Task: estimate the GGA-PBE result for cubic Co<sub>3</sub>N<sub>4</sub> (Fd-3m, No. 227).
Answer: average volume per atom 8.8 Å3/atom